DFT results

Calculations on YWB4 (Pbam) with DFT (r2SCAN) yield an elastic constant (C44) of 215 GPa, an elastic constant (C55) of 212 GPa and an elastic constant (C66) of 220 GPa.
With DFT (r2SCAN), we obtain for Al5NiFe (Amm2) a nearest neighbours (Fe–Al) of 2.33 Å and a nearest neighbours (Ni–Al) of 2.41 Å.
With DFT (r2SCAN), we obtain for HfY2N3 (I4/mmm) an energy of formation of -1.93 eV/atom.
With DFT (r2SCAN), we obtain for Al11O15N (P1) a mean electron mass of 0.40 m_e.
With DFT (r2SCAN), we obtain for Bi2Pd5Ca (I4/mmm) a colour CIELAB (L*) of 82, a colour CIELAB (a*) of 2, a colour CIELAB (b*) of 7 and a colour CIELAB (C*) of 7.
Calculations on In8Zn3Ba3 (Immm) with DFT (r2SCAN) yield a states at the Fermi level per eV per atom of its element (Ba 5d) of 0.36, a states at the Fermi level per eV per atom of its element (Zn 3d) of 0.006, a states at the Fermi level per eV per atom of its element (In 5s) of 0.051 and a states at the Fermi level per eV per atom of its element (In 5p) of 0.24.
Calculations on CdZn2S3 (Cc) with r²SCAN+SOC yield a valence split off energy of 0.051 eV, a valence spin splitting of 0.00 meV and a conduction spin splitting of 0.00 meV.
Calculations on LiPtCl4 (C2/c) with r²SCAN+rVV10 yield a cohesive energy with spin-orbit coupling of 3.17 eV/atom.